DFT results

Crystal & Space group & Case & Method & Average volume per atom [Å3/atom] \\
\hline
ordered Sc0.5Ga0.5N & P-4m2 & +4.5% uniaxial strain along [100] & DFT-LDA & 13 \\